First-principles data

AlN in P6_3mc, ordered substitutional alloy with Sn occupying 1/8 of the Al sites, hexagonal wurtzite, P3m1-symmetric Al7SnN8 cell with no net charge, stretched along [0001], free of lateral and shear stress by r2SCAN (remark: run without spin, though a magnetic state lies lower at the highest stress) => lateral strain ε_lat parallel to [2-1-10] at 1% axial extension -0.2 %, lateral strain ε_lat parallel to [2-1-10] at 2.5% axial extension -0.5 %, lateral strain ε_lat parallel to [2-1-10] at 5% axial extension -1.0 %, lateral strain ε_lat parallel to [2-1-10] at 7.5% axial extension -1.2 %, lateral strain ε_lat parallel to [2-1-10] at 10% axial extension -1.5 %, lateral strain ε_lat parallel to [2-1-10] at 11.2% axial extension -1.6 %
Ga2O3 in C2/m, β-Ga2O3 type, a > c > b, monoclinic angle 104°, [100] tension, other stress components relaxed by r2SCAN => ε_trans (⊥ load, ⊥ [010]) at ε_axial = +11.2% -2.5 %, ε_trans (⊥ load, ⊥ [010]) at ε_axial = +12.5% -2.5 %
HfO2 in P2_1/c, baddeleyite, a < b < c, β = 100°, uniaxial tensile stress along [001] by r2SCAN => ε_trans (⊥ load, ⊥ [010]) at ε_axial = +7.8% -0.5 %
Si3N4 in P6_3/m, β-Si3N4-type phase, compressive loading in the [0001] direction, remaining stresses relaxed to zero by r2SCAN (remark: past the peak, where the crystal may have given way; past the first instability in r2SCAN) => ε_trans along [2-1-10] at ε_axial = −26% 5.8 %
RuAl in Pm-3m, uniaxial tension along [111] superimposed on a constant hydrostatic pressure of 8 GPa, other stress components relaxed, stress and strain relative to the hydrostatic state by r2SCAN (remark: run without spin, though a magnetic state lies lower at the highest stress; past the first instability in r2SCAN) => ε_trans (⊥ load, ⊥ [1-10]) at ε_axial = +30% -7.5 %
Ir in Fm-3m, stretched along [110], otherwise unconstrained by r2SCAN (remark: past the first instability in r2SCAN) => lateral strain ε_lat parallel to [001] at 8.8% axial extension -3.3 %, lateral strain ε_lat parallel to [001] at 10% axial extension -3.9 %, lateral strain ε_lat parallel to [001] at 11.2% axial extension -4.5 %, lateral strain ε_lat parallel to [001] at 12.5% axial extension -5.2 %
TiSi2 in Fddd, C54 structure, axes b < a < c, in compression along [010], other stresses relaxed by r2SCAN => transverse strain ε⊥ orthogonal to [100] and the load under an applied compressive strain of 12% 2.9 %
GaAs in F-43m, ordered substitutional alloy with B occupying 1/8 of the Ga sites, neutral Ga7BAs8 supercell, space group F-43m, uniaxial tension along [111], all other stress components relaxed by r2SCAN => ε_trans (⊥ load, ⊥ [1-10]) at ε_axial = +1% -0.2 %, ε_trans (⊥ load, ⊥ [1-10]) at ε_axial = +2.5% -0.4 %, ε_trans (⊥ load, ⊥ [1-10]) at ε_axial = +5% -0.8 %, ε_trans (⊥ load, ⊥ [1-10]) at ε_axial = +7.5% -1.0 %, ε_trans (⊥ load, ⊥ [1-10]) at ε_axial = +8.8% -1.1 %, ε_trans (⊥ load, ⊥ [1-10]) at ε_axial = +10% -1.2 %
SiC in P6_3mc, 4H, uniaxial tensile stress along [2-1-10] by r2SCAN => lateral strain ε_lat parallel to [0001] at 30% axial extension -3.0 %, lateral strain ε_lat parallel to [0001] at 32.5% axial extension -3.4 %, lateral strain ε_lat parallel to [0001] at 35% axial extension -3.8 %, lateral strain ε_lat parallel to [0001] at 37.5% axial extension -4.2 %
InP in F-43m, under a constant hydrostatic pressure of 4 GPa, in tension along [111], other stresses relaxed, stress and strain counted from the hydrostatic state by r2SCAN (remark: past the first instability in r2SCAN) => lateral strain ε_lat parallel to [1-10] at 17.5% axial extension -3.1 %, lateral strain ε_lat parallel to [1-10] at 20% axial extension -3.1 %, lateral strain ε_lat parallel to [1-10] at 22.5% axial extension -3.0 %
SiO2 in P3_121, α-quartz phase, tensile loading in the [10-11] direction, remaining stresses relaxed to zero by r2SCAN (remark: the indices depend on the axes' setting, which may be turned 180° about c from the usual one) => ε_trans (⊥ load, ⊥ [-12-10]) at ε_axial = +27.5% -7.5 %, ε_trans (⊥ load, ⊥ [-12-10]) at ε_axial = +30% -7.9 %, ε_trans (⊥ load, ⊥ [-12-10]) at ε_axial = +32.5% -8.2 %, ε_trans (⊥ load, ⊥ [-12-10]) at ε_axial = +35% -8.6 %, ε_trans (⊥ load, ⊥ [-12-10]) at ε_axial = +37.5% -8.6 %
TiN in Fm-3m, uniaxial tension along [111] superimposed on a constant hydrostatic pressure of 4 GPa, other stress components relaxed, stress and strain relative to the hydrostatic state by r2SCAN => ε_trans (⊥ load, ⊥ [1-10]) at ε_axial = +1% -0.2 %, ε_trans (⊥ load, ⊥ [1-10]) at ε_axial = +2.5% -0.6 %, ε_trans (⊥ load, ⊥ [1-10]) at ε_axial = +5% -1.1 %, ε_trans (⊥ load, ⊥ [1-10]) at ε_axial = +7.5% -1.6 %, ε_trans (⊥ load, ⊥ [1-10]) at ε_axial = +10% -2.1 %, ε_trans (⊥ load, ⊥ [1-10]) at ε_axial = +12.5% -2.5 %
GaN in P6_3mc, wurtzite phase, under uniaxial compressive stress in the [2-1-10] direction by r2SCAN (remark: past the first instability in r2SCAN) => ε_trans along [0001] at ε_axial = −26.8% 4.7 %, ε_trans along [0001] at ε_axial = −27.4% 5.4 %
Ta in Im-3m, uniaxial tension along [100] superimposed on a constant hydrostatic pressure of 4 GPa, other stress components relaxed, stress and strain relative to the hydrostatic state by r2SCAN => ε_trans (⊥ load, ⊥ [010]) at ε_axial = +1% -0.4 %, ε_trans (⊥ load, ⊥ [010]) at ε_axial = +2.5% -0.9 %, ε_trans (⊥ load, ⊥ [010]) at ε_axial = +5% -1.8 %, ε_trans (⊥ load, ⊥ [010]) at ε_axial = +7.5% -2.6 %, ε_trans (⊥ load, ⊥ [010]) at ε_axial = +10% -3.4 %, ε_trans (⊥ load, ⊥ [010]) at ε_axial = +12.5% -4.2 %
TaC in Fm-3m, stretched along [100], otherwise unconstrained by r2SCAN (remark: past the first instability in r2SCAN) => lateral strain ε_lat parallel to [010] at 7.5% axial extension -1.0 %, lateral strain ε_lat parallel to [010] at 10% axial extension -1.3 %, lateral strain ε_lat parallel to [010] at 12.5% axial extension -1.6 %, lateral strain ε_lat parallel to [010] at 15% axial extension -1.9 %, lateral strain ε_lat parallel to [010] at 17.5% axial extension -2.2 %, lateral strain ε_lat parallel to [010] at 20% axial extension -2.4 %
SrTiO3 in Pm-3m, cubic perovskite structure, in tension along [110], other stresses relaxed by r2SCAN (remark: in r2SCAN the structure is unstable, or nearly so, even before it's strained; run without spin, though a magnetic state lies lower at the highest stress) => lateral strain ε_lat parallel to [001] at 45% axial extension -4.4 %, lateral strain ε_lat parallel to [001] at 47.5% axial extension -4.4 %, lateral strain ε_lat parallel to [001] at 50% axial extension -4.2 %
LiTaO3 in R3c, LiNbO3-type structure, in tension along [0001], other stresses relaxed by r2SCAN => ε_trans (⊥ load, ⊥ [2-1-10]) at ε_axial = +1% -0.3 %, ε_trans (⊥ load, ⊥ [2-1-10]) at ε_axial = +2.5% -0.7 %, ε_trans (⊥ load, ⊥ [2-1-10]) at ε_axial = +5% -1.3 %, ε_trans (⊥ load, ⊥ [2-1-10]) at ε_axial = +7.5% -1.8 %, ε_trans (⊥ load, ⊥ [2-1-10]) at ε_axial = +10% -2.3 %, ε_trans (⊥ load, ⊥ [2-1-10]) at ε_axial = +12.5% -2.7 %
NbN in Fm-3m, stretched along [110], otherwise unconstrained by r2SCAN (remark: in r2SCAN the structure is unstable, or nearly so, even before it's strained) => ε_trans (⊥ load, ⊥ [001]) at ε_axial = +7.2% -4.5 %, ε_trans (⊥ load, ⊥ [001]) at ε_axial = +7.5% -4.8 %
Al3Sc in Pm-3m, L12 structure, in tension along [100], other stresses relaxed by r2SCAN => ε_trans (⊥ load, ⊥ [010]) at ε_axial = +1% -0.2 %, ε_trans (⊥ load, ⊥ [010]) at ε_axial = +2.5% -0.4 %, ε_trans (⊥ load, ⊥ [010]) at ε_axial = +5% -0.7 %, ε_trans (⊥ load, ⊥ [010]) at ε_axial = +7.5% -1.0 %, ε_trans (⊥ load, ⊥ [010]) at ε_axial = +10% -1.3 %, ε_trans (⊥ load, ⊥ [010]) at ε_axial = +12.5% -1.7 %
C in Fd-3m, in compression along [111], other stresses relaxed by r2SCAN => ε_trans along [1-10] at ε_axial = −24% 4.0 %, ε_trans along [1-10] at ε_axial = −26% 5.1 %, ε_trans along [1-10] at ε_axial = −27.2% 6.4 %, ε_trans along [1-10] at ε_axial = −27.7% 7.1 %, ε_trans along [1-10] at ε_axial = −28% 7.5 %, ε_trans along [1-10] at ε_axial = −28.5% 8.2 %
Rh in Fm-3m, under a constant hydrostatic tension of 2 GPa, in tension along [100], other stresses relaxed, stress and strain counted from the hydrostatic state by r2SCAN (remark: run without spin, though a magnetic state lies lower at the highest stress) => ε_trans (⊥ load, ⊥ [010]) at ε_axial = +1% -0.3 %, ε_trans (⊥ load, ⊥ [010]) at ε_axial = +2.5% -0.7 %, ε_trans (⊥ load, ⊥ [010]) at ε_axial = +5% -1.3 %, ε_trans (⊥ load, ⊥ [010]) at ε_axial = +7.5% -1.9 %, ε_trans (⊥ load, ⊥ [010]) at ε_axial = +10% -2.4 %
Al2O3 in R-3c, corundum structure, uniaxial tension along [10-10], all other stress components relaxed by r2SCAN => lateral strain ε_lat parallel to [-12-10] at 10.8% axial extension -3.8 %, lateral strain ε_lat parallel to [-12-10] at 12.5% axial extension -4.7 %
Si in Fd-3m, ordered alloy with Mg on 1 of 16 Si sites, neutral Si15Mg cell of symmetry F-43m, in tension along [111], other stresses relaxed by r2SCAN => ε_trans (⊥ load, ⊥ [1-10]) at ε_axial = +1% -0.3 %, ε_trans (⊥ load, ⊥ [1-10]) at ε_axial = +2.5% -0.8 %, ε_trans (⊥ load, ⊥ [1-10]) at ε_axial = +5% -1.5 %, ε_trans (⊥ load, ⊥ [1-10]) at ε_axial = +7.5% -2.0 %, ε_trans (⊥ load, ⊥ [1-10]) at ε_axial = +10% -2.4 %, ε_trans (⊥ load, ⊥ [1-10]) at ε_axial = +12.5% -2.7 %
ZnO in P6_3mc, WZ, [10-10] tension, other σij = 0 by r2SCAN => ε_trans (⊥ load, ⊥ [-12-10]) at ε_axial = +13.8% -6.9 %, ε_trans (⊥ load, ⊥ [-12-10]) at ε_axial = +14.5% -8.0 %, ε_trans (⊥ load, ⊥ [-12-10]) at ε_axial = +15% -9.4 %
MgO in Fm-3m, stretched along [110], otherwise unconstrained by r2SCAN => ε_trans (⊥ load, ⊥ [001]) at ε_axial = +1% 0.0 %, ε_trans (⊥ load, ⊥ [001]) at ε_axial = +2.5% -0.1 %, ε_trans (⊥ load, ⊥ [001]) at ε_axial = +5% -0.1 %, ε_trans (⊥ load, ⊥ [001]) at ε_axial = +7.5% 0.0 %, ε_trans (⊥ load, ⊥ [001]) at ε_axial = +10% 0.2 %, ε_trans (⊥ load, ⊥ [001]) at ε_axial = +12.5% 0.4 %
Al in Fm-3m, stretched along [211], otherwise unconstrained by r2SCAN (remark: past the first instability in r2SCAN) => lateral strain ε_lat parallel to [01-1] at 15% axial extension -2.2 %, lateral strain ε_lat parallel to [01-1] at 17.5% axial extension -2.3 %, lateral strain ε_lat parallel to [01-1] at 20% axial extension -2.4 %, lateral strain ε_lat parallel to [01-1] at 22.5% axial extension -2.4 %
Ru in P6_3/mmc, compressed along the [0001] axis, cell otherwise free to relax by r2SCAN => transverse strain ε⊥ orthogonal to [2-1-10] and the load under an applied compressive strain of 0.8% 0.2 %, transverse strain ε⊥ orthogonal to [2-1-10] and the load under an applied compressive strain of 2% 0.5 %, transverse strain ε⊥ orthogonal to [2-1-10] and the load under an applied compressive strain of 4% 1.1 %, transverse strain ε⊥ orthogonal to [2-1-10] and the load under an applied compressive strain of 6% 1.8 %, transverse strain ε⊥ orthogonal to [2-1-10] and the load under an applied compressive strain of 8% 2.7 %, transverse strain ε⊥ orthogonal to [2-1-10] and the load under an applied compressive strain of 10% 3.8 %
InSb in F-43m, in tension along [100], other stresses relaxed by r2SCAN => ε_trans (⊥ load, ⊥ [010]) at ε_axial = +1% -0.3 %, ε_trans (⊥ load, ⊥ [010]) at ε_axial = +2.5% -0.8 %, ε_trans (⊥ load, ⊥ [010]) at ε_axial = +5% -1.6 %, ε_trans (⊥ load, ⊥ [010]) at ε_axial = +7.5% -2.3 %, ε_trans (⊥ load, ⊥ [010]) at ε_axial = +10% -3.0 %, ε_trans (⊥ load, ⊥ [010]) at ε_axial = +12.5% -3.5 %
TiAl in P4/mmm, L10 structure, in tension along [001], other stresses relaxed by r2SCAN => ε_trans (⊥ load, ⊥ [100]) at ε_axial = +1% -0.3 %, ε_trans (⊥ load, ⊥ [100]) at ε_axial = +2.5% -0.8 %, ε_trans (⊥ load, ⊥ [100]) at ε_axial = +5% -1.5 %, ε_trans (⊥ load, ⊥ [100]) at ε_axial = +7.5% -2.1 %, ε_trans (⊥ load, ⊥ [100]) at ε_axial = +10% -2.8 %, ε_trans (⊥ load, ⊥ [100]) at ε_axial = +12.5% -3.3 %
NiAl in Pm-3m, under a constant hydrostatic pressure of 8 GPa, in tension along [100], other stresses relaxed, stress and strain counted from the hydrostatic state by r2SCAN => ε_trans (⊥ load, ⊥ [010]) at ε_axial = +1% -0.4 %, ε_trans (⊥ load, ⊥ [010]) at ε_axial = +2.5% -1.0 %, ε_trans (⊥ load, ⊥ [010]) at ε_axial = +5% -1.9 %, ε_trans (⊥ load, ⊥ [010]) at ε_axial = +7.5% -2.9 %, ε_trans (⊥ load, ⊥ [010]) at ε_axial = +10% -3.8 %, ε_trans (⊥ load, ⊥ [010]) at ε_axial = +12.5% -4.7 %
MoSi2 in I4/mmm, C11b, tension ∥ [100] plus a constant hydrostatic stress σh = 2 GPa (tensile), other σij relaxed, σ and ε referenced to the state under σh alone by r2SCAN => ε_trans (⊥ load, ⊥ [010]) at ε_axial = +1% -0.1 %, ε_trans (⊥ load, ⊥ [010]) at ε_axial = +2.5% -0.3 %, ε_trans (⊥ load, ⊥ [010]) at ε_axial = +5% -0.6 %, ε_trans (⊥ load, ⊥ [010]) at ε_axial = +7.5% -0.8 %, ε_trans (⊥ load, ⊥ [010]) at ε_axial = +10% -1.1 %, ε_trans (⊥ load, ⊥ [010]) at ε_axial = +12.5% -1.3 %
WC in P-6m2, WC-type structure, in tension along [10-10], other stresses relaxed by r2SCAN => lateral strain ε_lat parallel to [-12-10] at 1% axial extension -0.3 %, lateral strain ε_lat parallel to [-12-10] at 2.5% axial extension -0.6 %, lateral strain ε_lat parallel to [-12-10] at 5% axial extension -1.2 %, lateral strain ε_lat parallel to [-12-10] at 7.5% axial extension -1.7 %, lateral strain ε_lat parallel to [-12-10] at 10% axial extension -2.0 %, lateral strain ε_lat parallel to [-12-10] at 12.5% axial extension -2.3 %